## amorphous In-Zn oxide (In:Zn = 1:2), In atom (bonded to 6 O; 3.99 Å from the defect) at interstitial H (charge -1; as H on metal; nearest metals In at 1.9 Å, In at 1.9 Å, In at 3.1 Å, Zn at 3.1 Å and Zn at 3.2 Å)
r2SCAN results
remark: such values missed their lab check, which had only other elements; a learned potential made the glass; usually not the lowest form at this charge
QCC C_Q for In-115: 327 MHz
EFG asymmetry parameter η: 0.34

## C2H2 adsorbed on the N termination of epsilon-TaN(10-11)
rev-vdW-DF2 results
remark: this method missed its lab check on binding energies
harmonic Gibbs free energy of adsorption at 10 Pa and 200 °C: -2.38 eV
harmonic Gibbs free energy of adsorption at 10 Pa and 300 °C: -2.12 eV
harmonic Gibbs free energy of adsorption at 10 Pa and 400 °C: -1.86 eV

## amorphous In-Ga-Zn oxide (In:Ga:Zn = 1:1:2), In atom (bonded to 5 O; 3.82 Å from the defect) at an O vacancy (charge 0; the missing O was bonded to 1 Ga and 2 Zn; nearest metals Ga at 1.5 Å, Zn at 1.6 Å, Zn at 1.7 Å, Zn at 3.2 Å and Ga at 3.3 Å)
r2SCAN results
remark: such values missed their lab check, which had only other elements; a learned potential made the glass
QCC C_Q for In-115: -277 MHz
EFG asymmetry parameter η: 0.18

## amorphous Ga-Zn mixed oxide with a molar Ga-to-Zn ratio of 2:1, Ga atom (with a share of the trapped electrons; neighbours O at 1.90, 1.98, 2.03 and 2.18 Å; nearest metal Ga at 2.53 Å; 1.55 Å from the defect) at an O vacancy holding one H (charge -1; as H on metal; the missing O was bonded to 3 Ga; nearest metals Ga at 1.4 Å, Ga at 1.6 Å, Ga at 2.2 Å, Ga at 3.4 Å and Zn at 3.4 Å)
r2SCAN results
remark: such values missed their lab check; a learned potential made the glass; metals trap two of the electrons, and in HSE06 such forms are almost never as stable as charge +1
NQCC C_Q for Ga-71: -17.8 MHz
EFG asymmetry parameter η: 0.49

## gas-phase reaction TiCp(OMe)3 + SiH4 → TiCpH(OMe)2 + SiH3(OMe)
CCSD(T)//PBE0-D3(BJ) results
remark: not checked against measurements
reaction enthalpy ΔH_r at T = 298 K: 38.2 kJ/mol

## monoclinic HfO4Zr (space group Pc, no. 7), Cu_Hf, spin magnetic moments of 2 and 1 μB in charge states -1 and -2, respectively
DD-r2SCAN results
remark: the host also self-traps holes; such barriers missed their lab check, and real ones can be far lower
height of the crossing point above the initial-state minimum in the configuration coordinate diagram, hole capture at q = -2: 0.23 eV
Marcus barrier for hole capture in charge state -2: 0.16 eV

## Al-terminated γ-TiAl(110) with one Ti atom replaced by Pt at a depth of 4.2 Å, hkl relative to the axes of the 4-atom unit cell
rev-vdW-DF2 results
Pt z-coordinate relative to the top atoms of the clean slab (positive towards vacuum): -4.06 angstrom
Pt displacement from the ideal lattice site: 0.10 angstrom
nearest Pt–Al separation: 2.75 angstrom
nearest Pt–Ti separation: 2.78 angstrom
AIM atomic charge q_Pt: -2.51 e
Δr_max (host atoms): 0.11 angstrom

## InP (F-43m) with Si on 3.7% of the In sites (7.3×10²⁰ cm⁻³), periodic array of neutral dopants, at the undoped r2SCAN+rVV10 lattice, no spin-orbit coupling
TASK on r2SCAN geometries results
remark: not checked against measurements
number of conduction-band electrons per donor: 1